Computed values

* gas-phase oxidative addition Rh(EtCp)(CO) + H2O → RhH(EtCp)(OH)(CO): ωB97X-D3(BJ) Hirshfeld charge q_Rh in reactant 1 0.21 e, O–H bond length (reacting bond, second reactant) 0.96 angstrom, O-H Mayer BO (reacting bond, reactant 2) 1.00, O Hirshfeld charge (reactant 2) -0.33 e
* O-atom transfer RhH(CO)₃(g) + N₂O(g) → RhH(O)(CO)₃(g) + N₂(g): ωB97X-D3(BJ) Hirshfeld charge q_Rh in reactant 1 0.07 e, N–O bond length (reacting bond, second reactant) 1.18 angstrom, N-O Mayer BO (reacting bond, reactant 2) 1.74, Hirshfeld partial charge on N at the reaction site of the second reactant 0.22 e
* oxidative addition RhH(PF₃)₃(g) + SiH₂Cl₂(g) → RhH₂(SiHCl₂)(PF₃)₃(g): ωB97X-D3(BJ) Hirshfeld charge q_Rh in reactant 1 -0.06 e, Si–H bond length (reacting bond, second reactant) 1.47 angstrom, Si-H Mayer BO (reacting bond, reactant 2) 0.94, Si Hirshfeld charge (reactant 2) 0.35 e